Calculated properties

* orthorhombic Ni3Cu3Sn2 (Pmm2): DFT-r2SCAN distance from nickel to the furthest atom in its first coordination sphere 2.724 angstrom
* triclinic La3Y3TaNbO14 (P1), +0.8% equibiaxial strain in (001): DFT-PBEsol volume per atom 13.9 Å³/atom
* As2Te3, sheet, +0.75% uniaxial strain along a shortest lattice vector: DFT-HSE06 EA 4.03 eV
* BaSrHfSnO6 (I-4): DFT-r2SCAN volume per atom 13.9 Å³/atom
* rhombohedral NaNbO3 (R3m), +0.8% equibiaxial strain in (0001): PBE0 calculated bandgap 4.54 eV; vs lab value: unstrained NaNbO3 (perovskite, Pbcm): band gap 3.3 eV
* rhombohedral GaAl4As5 (R3m), +2.4% [0001] uniaxial strain: r2SCANh calculated smallest valence-to-conduction band gap at the same k-point 2.180 eV
* cubic NaSr2NbS6 (Fm-3m): DFT-PBEsol mass per unit volume 3.428 g/cm^3, mean NN distance 2.612 angstrom, lattice parameter a 9.785 angstrom, average Nb-site bond length (6 nearest neighbors) 2.385 angstrom
* TiTaNbMo3 (Cmm2), +0.75% shear strain between [001] and [010]: DFT-r2SCAN mean NN distance 2.723 angstrom, minimum first-shell distance around Ta 2.746 angstrom, distance from tantalum to the furthest atom in its first coordination sphere 2.815 angstrom
* hexagonal SnVS4 (P-6m2): PBE+D3(BJ) volume per atom 18.9 Å³/atom
* monoclinic AgAlTe2 (Pm), -1.5% [100] uniaxial strain: DFT-PBEsol strain energy Es 0.341 meV per atom, tension-positive uniaxial stress -0.332 GPa
* ε-TiH2, -1.6% equibiaxial strain in (001): vdW-DF2 calculated bandgap 0.00 eV; vs lab value: unstrained TiH2 (phase not stated): band gap 0 eV (a metal, no gap)
* Fe4STe3 (Pmm2), +2% biaxial strain in the (100) plane, other dimensions held: DFT-r2SCAN net magnetic moment μ 1.27 Bohr magnetons per atom